Calculated properties

According to rev-vdW-DF2, the band of the bend of OH bonded to Ga and In (the 2nd highest in wavenumber of 4 such; one mode per cell) at the reacting site after the step O-H* + WF6 → O-WF5* + HF on a-InGaZnO4 with 6.9 surface OH sites per nm² (1.2 nm² cell) (remark: not checked against measurements; one small patch, and a learned potential made the glass; the product may have lower forms) has an IIR per cell (E ⊥ surface) of 1.5 km/mol.
According to PBEsol, the band of the Hf-O stretch of OH bonded to Hf (mixed with the Hf-O stretch of O bonded to Hf and Ti; Hf-O stretch of OH bonded to Hf and Ti; one mode per cell) at the reacting site after the step Hf-O-H* + TiCl4 → Hf-O-TiCl3* + HCl (earlier: HfCl4 binds at O-H and loses Cl as HCl, then H2O replaces the grafted group's Cl with OH, releasing HCl (three times)) on α-cristobalite SiO2(101) slab bearing 4.9 single silanols (≡Si-OH) per square nanometer of surface (1.6 nm² cell) (remark: not checked against measurements; the product may have lower forms; less sure, as it couples to atoms that were held) has an IIR per cell (E ⊥ surface) of 0.5 km/mol.
At the PBEsol level, the band of the symmetric Si-H stretch of SiH3 bonded to Ge (one mode per cell) at the reacting site after the step SiH3CH3(g) → SiH3* + CH3* (at the two atoms of one dimer (bare Si and bare Ge)) on Si (001) (2×1 phase, H-capped elsewhere) (2.4 nm² cell) (remark: not checked against measurements; the product may have lower forms) shows an IIR per cell (E ⊥ surface) of 24 km/mol.
At the r²SCAN+rVV10 level, the band of the Hf-N stretch of NH2 bonded to Hf (mixed with the motion of the slab's own bonds; one mode per cell) at the reacting site after the step N-H* + N-Hf(NH2)3* → (N)2Hf(NH2)2* + NH3 (earlier: HfCl4 binds at N-H and loses Cl as HCl, then NH3 replaces the grafted group's Cl with NH2, releasing HCl (three times)) on β-Si3N4(0001) covered with NH2 (6.0 nm⁻²) and NH (6.0 nm⁻²) (1.5 nm² cell) (remark: not checked against measurements; the product may have lower forms; less sure, as it couples to atoms that were held) shows an IIR per cell (E ⊥ surface) of 23 km/mol.